First-principles data

Formula & Space group & System & measured & Method & Remark & Result \\
\hline
Ir2Rh4Al3Ga3 & Pmmm & +1.6% uniaxial strain along [100] & - & HSE12 & doubtful: the average over energy may be far from the value at the Fermi level itself, and can even change the other way & D(E) averaged from about 0.4 eV below to about 0.4 eV above E$_F$ 0.203 states/eV per atom \\
Co$_2$ScC & P6$_2$22 & at 5 GPa & - & mBEEF & - & D(E) averaged from about 0.4 eV below to about 0.4 eV above E$_F$ 0.771 states/eV per atom \\
Au$_8$Li$_3$ & C2/m & - & - & PBEsol & - & D(E) averaged from about 0.4 eV below to about 0.4 eV above E$_F$ 0.258 states/eV per atom \\
Pd$_2$ZrSi$_3$ & I4/mmm & - & - & M11-L & - & D(E) averaged from about 0.4 eV below to about 0.4 eV above E$_F$ 0.332 states/eV per atom \\
RuHfGe & Pnma & ε$_{biax}$ = +0.5% in the (100) plane & - & PBEsol & - & D(E) averaged from about 0.4 eV below to about 0.4 eV above E$_F$ 0.451 states/eV per atom; strain energy 0.859 meV/atom; average in-plane normal stress (+ tensile, − compressive) 1.813 GPa \\
Y3Sc3AsTe5 & Cm & - & - & LDA & - & D(E) averaged from about 0.4 eV below to about 0.4 eV above E$_F$ 0.542 states/eV per atom \\
VTi$_3$C$_2$P$_2$ & P-6m2 & P-6m2 configuration, 20% heteroatomic pairs & - & HSE06 & - & D(E) averaged from about 0.4 eV below to about 0.4 eV above E$_F$ 0.330 states/eV per atom \\
TaZr$_2$Hf$_3$N$_6$ & P3m1 & - & - & r²SCAN & - & D(E) averaged from about 0.4 eV below to about 0.4 eV above E$_F$ 0.268 states/eV per atom; polycrystalline shear modulus in the Voigt-Reuss-Hill approximation 170.5 GPa; modulus of elasticity (Hill average) 425.6 GPa; c$_{11}$ 549.9 GPa; c$_{12}$ 153.7 GPa; c$_{13}$ 139.6 GPa \\
InMgPd$_8$Pt$_2$Ge$_2$ & I4/mmm & - & - & PBEsol & - & D(E) averaged from about 0.4 eV below to about 0.4 eV above E$_F$ 0.642 states/eV per atom \\
Ag$_3$AuZn & Cm & - & - & r²SCAN & - & D(E) averaged from about 0.4 eV below to about 0.4 eV above E$_F$ 0.260 states/eV per atom \\
Zn$_{13}$Ni & C2/m & - & - & LDA & - & D(E) averaged from about 0.4 eV below to about 0.4 eV above E$_F$ 0.203 states/eV per atom \\
Rh$_2$USi$_2$ & I4/mmm & ε$_{biax}$ = +3.6% in the (110) plane & unstrained Rh2USi2 (ThCr2Si2 type, I4/mmm): ordered moment 2 μB (for U) & HSE06 & - & D(E) averaged from about 0.4 eV below to about 0.4 eV above E$_F$ 0.300 states/eV per atom; maximum spin magnetic moment on a single atom 2.238 μB \\
WMo2TaO8 & P2/m & +2.25% shear strain between [100] and [001] & - & PBEsol & - & D(E) averaged from about 0.4 eV below to about 0.4 eV above E$_F$ 0.415 states/eV per atom; strain energy 5.504 meV/atom; shear stress component 7.126 GPa \\
Zr2TiCo3Cu6 & Fmmm & - & - & r²SCAN+rVV10 & - & D(E) averaged from about 0.4 eV below to about 0.4 eV above E$_F$ 0.375 states/eV per atom \\
Al$_2$InNSb$_2$ & P3m1 & constrained to the InAl$_2$NAs$_2$ lattice & - & r²SCAN-L & - & D(E) averaged from about 0.4 eV below to about 0.4 eV above E$_F$ 0.328 states/eV per atom \\
FeIr$_3$ & Cmcm & ε$_{biax}$ = +2% in the (001) plane & - & HSE06 & - & D(E) averaged from about 0.4 eV below to about 0.4 eV above E$_F$ 0.519 states/eV per atom; maximum spin magnetic moment on a single atom 3.601 μB \\